[PET-OMat-S (machine-learned potential)] Cd₂SnS₂Se (space group P3m1): c44 = 25.87 GPa, polycrystalline Poisson's ratio ν (Hill average) = 0.316, longitudinal acoustic velocity (polycrystalline average) = 3.938 km s⁻¹, polycrystalline transverse sound velocity = 2.044 km s⁻¹, Debye temperature from elastic constants = 238.8 K